Task: estimate the DFT (r2SCAN) result for trigonal NaCdGaF₆ in P-31c, no. 163.
Answer: mean Bader basin volume (Na) 7.7 Å³, mean Bader basin volume (Cd) 14.7 Å³, mean Bader basin volume (Ga) 6.5 Å³ and mean Bader basin volume (F) 14.5 Å³

Q: What does DFT (r2SCAN) give for orthorhombic Mg₅PdIn₆ in Immm, no. 71?
A: The width of hyperbolic range is 0.00 eV and the mean interband ε2 from 800 to 2500 nm is 41.

Q: What does r²SCAN+rVV10 give for monoclinic RbAuZrTe₃ in P2₁/m, no. 11?
A: The nearest neighbours (Au–Te) is 2.72 Å, the nearest neighbours (Zr–Te) is 2.83 Å and the nearest neighbours (Rb–Te) is 3.58 Å.

Q: What does DFT (r2SCAN) give for orthorhombic Ca₂LaGa₄ in Immm, no. 71?
A: The colour CIELAB (L*) is 75, the colour CIELAB (a*) is 0.00, the colour CIELAB (b*) is 0.00 and the colour CIELAB (C*) is 0.00.

Q: What does r²SCAN+rVV10 give for cubic Cs₂LiGdAt₆ in Fm-3m, no. 225?
A: The energy above hull is 11 meV/atom, the density is 6.14 g/cm³ and the formation energy with spin-orbit coupling is -1.285 eV/atom.

Q: What does DFT (r2SCAN) give for hexagonal La₃Pd₂AgIn₃ in P-62m, no. 189?
A: The electrons per atom (filled shells, Ag 4d) is 9.7, the band centre from the Fermi level (filled shells, Ag 4d) is -5.31 eV, the electrons per atom (filled shells, In 5s) is 1.2, the band centre from the Fermi level (filled shells, In 5s) is -5.43 eV, the electrons per atom (filled shells, In 5p) is 2.1 and the band centre from the Fermi level (filled shells, In 5p) is -1.93 eV.

Q: What does hybrid DFT (HSE06) give for Ba4CuRe2O12 in C2/m?
A: The calculated least direct gap is 3.20 eV and the calculated band gap with spin-orbit coupling is 3.18 eV.

Task: estimate the r²SCAN+rVV10 shifted to the HSE06 gap result for monoclinic KNaPbS₂ in C2/m, no. 12.
Answer: refractive index at 589 nm (at 41° from a) 2.24, refractive index at 589 nm (along b) 2.38 and refractive index at 589 nm (at 40° from c) 2.44

Task: estimate the DFT (r2SCAN) result for Ni3Ge2S2 in R-3m.
Answer: formation energy -0.3 eV per atom

Task: estimate the DFT (r2SCAN) result for cubic Sr₂CaMoO₆ in Fm-3m, no. 225.
Answer: electron density of states mass 2.8 m_e, effective density of conduction states at 300 K 1.2e+20 per cm³, distance to the next conduction band 0.62 eV, hole mass 2.3 m_e, hole density of states mass 6.6 m_e and effective density of valence states at 300 K 4.3e+20 per cm³

Task: estimate the r²SCAN+rVV10 shifted to the HSE06 gap result for AgSe3I in Pmna.
Answer: refractive index at long wavelengths 2.72, electronic permittivity 7.39, refractive index at 589 nm 3.07, birefringence at long wavelengths 0.513, birefringence at 589 nm 0.718 and onset of direct absorption at 1 per μm 2.53 eV

Q: What does DFT (r2SCAN) give for tetragonal RbKPaO₄ in I4mm, no. 107?
A: The nearest neighbours (Pa–O) is 2.00 Å, the nearest neighbours (Rb–O) is 2.74 Å and the nearest neighbours (K–O) is 2.80 Å.

Task: estimate the DFT (r2SCAN) result for triclinic IrSi₃P₃ in P1, no. 1.
Answer: electron mass (at 19° from [1−1−1]) 0.27 m_e, electron mass (at 3° from [1−11]) 0.37 m_e and electron mass (at 18° from [110]) 1.9 m_e

Q: What does DFT (r2SCAN) give for monoclinic Ti₃Ni₂Rh in P2/m, no. 10?
A: The shear modulus is 51.9 GPa, the Young's modulus is 142 GPa, the Poisson ratio is 0.37, the density is 7.29 g/cm³, the hydrostatic bulk modulus is 177 GPa and the universal anisotropy index is 0.70.

Task: estimate the r²SCAN+rVV10 result for monoclinic Y₆BiP₂Se₃ in C2/m, no. 12.
Answer: resistivity times mean free path along worst axis 48.0 ×10⁻¹⁶ Ω m²

Q: What does DFT (r2SCAN) give for tetragonal RhIrIn₄ in P4/mmm, no. 123?
A: The plasma frequency is 5.98 eV, the rms Fermi velocity is 8.11 ×10⁵ m/s, the resistivity times mean free path is 12.0 ×10⁻¹⁶ Ω m², the lowest plasma frequency is 4.44 eV, the highest plasma frequency is 6.61 eV and the resistivity times mean free path along best axis is 9.58 ×10⁻¹⁶ Ω m².